Calculated properties

Task: estimate the ωB97X-D3(BJ) result for the transition structure for the gas-phase insertion reaction between CuI and SiCl$_2$ to give Cu(SiCl$_2$I) (step 2 of 2 on the singlet surface).
Answer: d(Cu–I) for the bond broken by the reaction 2.87 Å, Mayer bond order of the Cu–I bond broken in the reaction 0.25, Cu-Si bond distance (bond that forms during the reaction) 2.20 Å, Mayer bond order for the copper–silicon bond established in the course of the reaction 0.98, Si-I bond distance (bond that forms during the reaction) 2.54 Å and Mayer bond order for the silicon–iodine bond established in the course of the reaction 0.92

Q: What does ωB97X-D3(BJ) give for the reaction of CuI with SiHCl$_3$ to form Cu(SiCl$_3$) and HI in the gas phase?
A: The Cu–I bond distance (reacting bond, first reactant) is 2.37 Å, the Mayer's bond order for the reacting copper-iodine bond in the first-listed reactant is 1.04, the q(Cu) (Hirshfeld, reactant 1) is 0.36 e, the separation between the H and Si atoms of the second reactant's reacting bond is 1.47 Å and the H–Si Mayer bond order in the second reactant (reacting bond) is 0.94.

Task: estimate the ωB97X-D3(BJ) result for the gas-phase ligand exchange Cu(iPr-amd) + SiH2I2 → CuI + SiH2IN(C(CH3)(NCH(CH3)2))(CH(CH3)2) (iPr-amd: N,N'-diisopropylacetamidinate).
Answer: Cu–I internuclear separation for the new bond in the first-listed product 2.37 Å, Mayer bond order between the newly bonded Cu and I atoms in the first product 1.04, q$_{Hirshfeld}$(Cu) in product 1 0.36 e, r(Si–N) for the bond formed in the second product 1.81 Å, Mayer bond order (MBO) of the newly formed Si–N bond in the second product 1.42 and Si Hirshfeld charge (product 2) 0.29 e